First-principles data

Q: What does LDA give for Al1 Ga1 Mn2 (P4/mmm, No. 123)?
A: The atomic orbital magnetic moment (most magnetic element) is 0.041 μB.

Task: estimate the LDA result for LiMgPdSn-type CrFeCoGe (ε_biax = +0.8% in the (001) plane).
Answer: atomic orbital magnetic moment (most magnetic element) -0.007 μB, E_strained − E_unstrained 0.496 meV/atom and mean in-plane stress (negative in compression) 0.856 GPa

Task: estimate the r²SCAN result for Pd3 V1 (P63/mmc, No. 194) (ε_biax = +1.5% in the (0001) plane) (remark: doubtful).
Answer: atomic orbital magnetic moment (most magnetic element) 0.011 μB, E_strained − E_unstrained 5.551 meV/atom and mean in-plane stress (negative in compression) 3.367 GPa

Q: What does PBEsol give for CoPt3 (Pm-3m) (+0.5% uniaxial strain along [001])?
A: The atomic orbital magnetic moment (most magnetic element) is 0.055 μB, the E_strained − E_unstrained is 0.251 meV/atom and the longitudinal stress in uniaxial tension (+) or compression (−) is 1.138 GPa.